DFT results

Q: What does PBEsol+DMFT give for the (101̄0) surface of La₃CoAl₃Si₂ in No. 189 (film thickness 6.1 Å)?
A: The long-time d-shell moment in the paramagnet (maximum over sites) is 0.338 μ_B, the largest unscreened (instantaneous) d-shell local moment is 1.469 μ_B and the quasiparticle mass enhancement factor m*/mb is 1.214.

Q: What does r²SCAN give for a Ni substitutional on Cu in Cu₂Al₃ in No. 164 (1 out of 12)?
A: The mean density of states in a window of roughly ±0.4 eV centred on EF is 0.233 states/eV per atom.